Computed values

mBEEF predicts that O substituting for N in SrIrBN (space group P4/nmm) (1 in 8) (remark: doubtful: it includes the strain energy of another functional's geometry) has a substitutional energy of -4.05 eV.

DFT-LDA gives palladium at the titanium position in B2 TiCo (space group Pm-3m) (1 of 16 replaced) (remark: doubtful: it includes the strain energy of another functional's geometry) a substitutional energy of -0.46 eV.

r²SCAN+D3(BJ)-ATM predicts that boron at the aluminum position (site 2 of 3) in InAl5N4As2 (space group R3) (1 of 10 replaced) has a substitutional energy of 3.22 eV.

r²SCAN gives Ca substituting for Y (next to 3 As and 3 Bi) in Y6As2SbBi3 (space group P-1) (1 in 18) a substitutional energy of 0.64 eV.

GGA-PBEsol gives indium at the gallium position (site 1 of 4) in Ga6P2As3Sb (space group Pmm2) (1 of 12 replaced) a substitutional energy of 0.41 eV.

HSE predicts that copper at the nickel position (site 1 of 2) in RuPtNi2Al4 (space group P4/mmm) (1 of 8 replaced) has a substitutional energy of 0.94 eV.

PET-OMat-S (machine-learned potential) predicts that gallium at the indium position (6-fold site) in In7Sn3 (space group P6_3mc) (1 of 28 replaced) has a substitutional energy of 0.01 eV.

MACE-MPA-0 (machine-learned potential) gives In substituting for Cd in YbCdGe (space group P31m) (1 in 9) a substitutional energy of 0.06 eV.

r²SCAN+rVV10 predicts that lead at the aluminum position in HfTi3Al2 (space group P-3m1) (1 of 12 replaced) has a substitutional energy of 0.67 eV.

DFT-LDA gives Mo substituting for Zr in ZrB2 (space group P-3m1) (1 in 18) (remark: doubtful: it includes the strain energy of another functional's geometry) a substitutional energy of 2.40 eV.

SevenNet-l3i5 (machine-learned potential) gives phosphorus at the sulfur position (site 2 of 2) in Ag2ZnSnS3Te (space group P1) (1 of 15 replaced) a substitutional energy of 1.11 eV.

r²SCAN gives cadmium at the gallium position in NbPt9Ga2 (space group P4/mmm) (1 of 4 replaced) a substitutional energy of 0.67 eV.

r²SCAN predicts that zinc at the gold position in Ba2Pd4AuGe3 (space group P-4m2) (1 of 4 replaced) has a substitutional energy of -0.32 eV.

r²SCAN+rVV10 predicts that barium at the strontium position (10-fold site) in strontium oxychloride (Sr4OCl6) (space group P6_3mc) (1 of 16 replaced) has a substitutional energy of -0.10 eV.

MACE-MPA-0 (machine-learned potential) predicts that chlorine at the oxygen position (5-fold site) in perovskite YTiO3 (space group Pnma) (1 of 24 replaced) has a substitutional energy of 4.82 eV.

HSE predicts that Se substituting for P in MgZnSi2P4 (space group I-4) (1 in 16) has a substitutional energy of 0.87 eV.

PET-OMAD-S (machine-learned potential) predicts that cadmium at the tin position in D019 Ti3Sn (1 of 6 replaced) has a substitutional energy of 1.39 eV.

vdW-DF gives barium at the strontium position in SrNi2Si2N (space group I4/mmm) (1 of 5 replaced) (remark: doubtful: it includes the strain energy of another functional's geometry) a substitutional energy of 0.34 eV.

r²SCAN+SOC predicts that vanadium at the tungsten position in Ta2W2Mo (space group R-3m) (1 of 14 replaced) (remark: doubtful: it includes the strain energy of another functional's geometry) has a substitutional energy of 0.25 eV.

HSE predicts that sulfur at the phosphorus position in palladium triphosphide (PdP3) (space group Im-3) (1 of 24 replaced) has a substitutional energy of 0.56 eV.

HSE predicts that Ag substituting for Cd (site 3 of 4) in Cd4Zn2S3Te3 (space group P1) (1 in 8) has a substitutional energy of 1.74 eV.

PET-OMAD-S (machine-learned potential) gives tin at the aluminum position in Nb4AlC2 (space group Cmcm) (1 of 4 replaced) a substitutional energy of 0.60 eV.

GGA-PBEsol predicts that tin at the phosphorus position in hexagonal cuprous phosphide (1 of 6 replaced) has a substitutional energy of 0.97 eV.

r²SCAN+SOC predicts that lithium at the niobium position in A15 Nb3Au (1 of 24 replaced) (remark: doubtful: it includes the strain energy of another functional's geometry) has a substitutional energy of 0.51 eV.